{"compound": "Cd4SSe2Te", "space_group": "R3m", "system": "-2% biaxial strain in the (10-10) plane", "method": "MACE-MPA-0 (machine-learned potential)", "elastic strain energy [meV atom⁻¹]": 4.564, "mean biaxial stress (tension positive) [GPa]": -1.192}
{"compound": "gallium arsenide (GaAs)", "space_group": "P4_2/mnm", "system": "(001) plane strained biaxially by +3.6%", "method": "SCAN+rVV10", "elastic strain energy [meV atom⁻¹]": 25.26, "mean biaxial stress (tension positive) [GPa]": 4.462}
{"compound": "AlBAs2", "space_group": "P-4m2", "system": "(001) biaxial strain, ε∥ = +1.5%, ε⊥ = 0", "method": "GGA-PBEsol", "elastic strain energy [meV atom⁻¹]": 5.279, "mean biaxial stress (tension positive) [GPa]": 3.054}
{"compound": "ordered Ge0.25Si0.75C", "space_group": "P-4m2", "system": "+3% [001] uniaxial strain, lateral dimensions fixed", "method": "GGA-PBEsol", "elastic strain energy [meV atom⁻¹]": 10.94, "uniaxial stress (tension positive) [GPa]": 10.84}
{"compound": "Pb3Zn2Se5", "space_group": "R3m", "system": "+2% biaxial strain in the (0001) plane, other dimensions held", "method": "r2SCAN+rVV10", "elastic strain energy [meV atom⁻¹]": 7.392, "mean biaxial stress (tension positive) [GPa]": 2.093}
{"compound": "In4GaP2Sb3", "space_group": "R3m", "system": "+0.8% biaxial strain in the (0001) plane", "method": "HSE", "elastic strain energy [meV atom⁻¹]": 1.340, "mean biaxial stress (tension positive) [GPa]": 0.885}
{"compound": "Na2HgSe2", "space_group": "I4/mmm", "system": "-1.6% biaxial strain in the (001) plane", "method": "r²SCAN", "elastic strain energy [meV atom⁻¹]": 2.575, "mean biaxial stress (tension positive) [GPa]": -0.913}
{"compound": "cinnabar-type mercury telluride", "system": "shear strain of +3.6% between the [11-20] and [0001] directions", "method": "r²SCAN", "elastic strain energy [meV atom⁻¹]": 1.991, "τ [GPa]": 0.532}
{"compound": "LiVTe2", "space_group": "P63/mmc", "system": "+2% biaxial strain in the (0001) plane", "method": "MS2", "elastic strain energy [meV atom⁻¹]": 5.729, "mean biaxial stress (tension positive) [GPa]": 2.224}
{"compound": "ZrFeRhGa", "space_group": "F-43m", "system": "+0.75% biaxial strain in the (001) plane", "method": "HSEsol", "elastic strain energy [meV atom⁻¹]": 1.863, "mean biaxial stress (tension positive) [GPa]": 2.805}
{"compound": "NbVW", "space_group": "P-3m1", "system": "shear strain of +3.6% between the [0001] and [1-100] directions", "method": "SevenNet-0 (machine-learned potential)", "elastic strain energy [meV atom⁻¹]": 2.829, "τ [GPa]": 1.575}
{"compound": "indium antimonide-IV", "space_group": "Cmcm", "system": "under uniaxial strain of +2.4% in the [001] direction", "method": "r2SCAN-L", "remark": "doubtful", "elastic strain energy [meV atom⁻¹]": 1.180}
{"compound": "TiNiGe", "space_group": "Pnma", "system": "-2% uniaxial strain along [010]", "method": "GGA-PBEsol", "elastic strain energy [meV atom⁻¹]": 3.007, "uniaxial stress (tension positive) [GPa]": -3.414}
{"compound": "Ga2CS", "space_group": "I-42d", "system": "(100) biaxial strain, ε∥ = -3.6%, ε⊥ = 0", "method": "GGA-PBEsol", "remark": "doubtful: two programs disagree under PBEsol", "elastic strain energy [meV atom⁻¹]": 35.40}
{"compound": "ordered Sc0.75Al0.25N", "space_group": "Pm-3m", "system": "(001) plane strained biaxially by +3%", "method": "r²SCAN", "elastic strain energy [meV atom⁻¹]": 24.48, "mean biaxial stress (tension positive) [GPa]": 11.51}
{"compound": "ordered In0.5Ga0.5N", "space_group": "R3m", "system": "(0001) plane strained biaxially by +2%", "method": "r²SCAN", "elastic strain energy [meV atom⁻¹]": 10.26, "mean biaxial stress (tension positive) [GPa]": 6.092}